Computed values

non-centrosymmetric orthorhombic Pca21 ZrO2 with S on 1.56% of the anion positions, stress-free, Zr32O63S cell, lowest unconstrained path found for polarization reversal in 32 formula units
functional: HSE06 on r2SCAN+rVV10 geometries
computed band gap (at the transition state): 4.7 eV

wurtzite GaN with Zn on 8.33% of the cation sites and Hf on 8.33% of the cation sites, (0001) film at +2% biaxial strain, one quasi-random Ga40Zn4Hf4N48 cell, lowest unconstrained path found for polarization reversal in 48 formula units
functional: HSE06 on r2SCAN+rVV10 geometries
computed band gap (at the transition state): 2.6 eV

ZB AlN containing 8.33% zinc and 8.33% germanium (cation basis), stress-free, one quasi-random Al40Zn4Ge4N48 cell
functional: DFT-r2SCAN
remark: the same calculation in HSE06 missed its lab check
computed band gap (counting any defect levels): 2.7 eV

rock salt AlN with As on 8.33% of the anion sites, stress-free, Al48N44As4 cell
functional: HSE06 on r2SCAN+rVV10 geometries
remark: this method missed its lab check
computed band gap (counting any defect levels): 2.3 eV

perovskite SrTiO3 with 6 Sr replaced by Ca and 6 Ti by Hf in a supercell of 8 formula units, one quasi-random cell, stress-free, space group P1
functional: HSE06 on r2SCAN+rVV10 geometries
remark: not checked against measurements
computed band gap: 4.8 eV

Sr/Nb co-substituted Hf0.5Zr0.5O2 (monoclinic, P21/c) with cation fractions of 6.25% and 12.5%, respectively, stress-free, one quasi-random Hf13Zr13Nb4Sr2O64 cell
functional: DFT-HSE06
remark: not checked against measurements
computed band gap (counting any defect levels): 4.6 eV

anatase TiO2 with 1 Sb for Ti and 1 N for O in 16 formula units, lowest arrangement found, stress-free, space group Pm
functional: DFT-PBEsol
remark: not checked against measurements
computed band gap: 1.7 eV

(Ga, Lu)-codoped AlN in the rocksalt structure (12.5% and 12.5% of cation sites, respectively), stress-free, one quasi-random Al36Ga6Lu6N48 cell
functional: HSE06 on r2SCAN+rVV10 geometries
remark: this method missed its lab check
computed band gap (counting any defect levels): 4.1 eV

5-layer stack of InSe in AbbA BccB AbbA BccB CaaC stacking, sites lettered from the bottom, anions in capitals
functional: rev-vdW-DF2
remark: not checked against measurements
computed band gap: 0.5 eV

polar orthorhombic (Pca21) ZrO2 with Ti on 12.5% of the cation sites, (001) film at 0% biaxial strain, one quasi-random Zr28Ti4O64 cell, lowest unconstrained path found for polarization reversal in 32 formula units
functional: HSE06 on r2SCAN+rVV10 geometries
computed band gap (at the transition state): 4.9 eV

antipolar orthorhombic (Pbca) HfO2 with N on 1.56% of the anion sites and H on 1.56% of the anion sites, stress-free, Hf32O62NH cell
functional: HSE06 on r2SCAN+rVV10 geometries
remark: not checked against measurements
computed band gap (counting any defect levels): 5.3 eV

a 6-layer stack of WS2 in AbA BcB AbA CaC BcB CaC stacking, sites lettered from the bottom, anions in capitals
functional: DFT (LDA)
remark: not checked against measurements
computed band gap: 0.9 eV